First-principles data

We ran transition-state theory on ωB97M-V//PBE0-D3(BJ) on the gas-phase reaction Sn(iPr)(NMe2)3 → SnH(iPr)(NMe2)2 + MeN=CH2 (remark: not checked against measurements) and found that its log10 of the first-order rate coefficient at the high-pressure limit, in s⁻¹, at 200 °C is -13.4, its log10 of the first-order rate coefficient at the high-pressure limit, in s⁻¹, at 300 °C is -8.7 and its log10 of the first-order rate coefficient at the high-pressure limit, in s⁻¹, at 400 °C is -5.4. When the gas-phase reaction ZnH(CF3) → Zn + CHF3 is calculated with transition-state theory on ωB97M(2)//PBE0-D3(BJ) (remark: not checked against measurements; the program warned about an electronic state), the log10 of the first-order rate coefficient at the high-pressure limit, in s⁻¹, at 200 °C is -22.0, the log10 of the first-order rate coefficient at the high-pressure limit, in s⁻¹, at 300 °C is -15.7 and the log10 of the first-order rate coefficient at the high-pressure limit, in s⁻¹, at 400 °C is -11.2. When the gas-phase reaction BiH2(NiPr2) → BiH3 + iPrN=CMe2 is calculated with transition-state theory on ωB97M(2)//PBE0-D3(BJ) (remark: not checked against measurements), the log10 of the first-order rate coefficient at the high-pressure limit, in s⁻¹, at 200 °C is -13.2, the log10 of the first-order rate coefficient at the high-pressure limit, in s⁻¹, at 300 °C is -8.6 and the log10 of the first-order rate coefficient at the high-pressure limit, in s⁻¹, at 400 °C is -5.3. When the gas-phase reaction Li(NMe2) → LiH + MeN=CH2 is calculated with transition-state theory on ωB97M-V//PBE0-D3(BJ) (remark: not checked against measurements; the saddle lies below the separated products), the log10 of the first-order rate coefficient at the high-pressure limit, in s⁻¹, at 200 °C is 1.9, the log10 of the first-order rate coefficient at the high-pressure limit, in s⁻¹, at 300 °C is 4.6 and the log10 of the first-order rate coefficient at the high-pressure limit, in s⁻¹, at 400 °C is 6.5.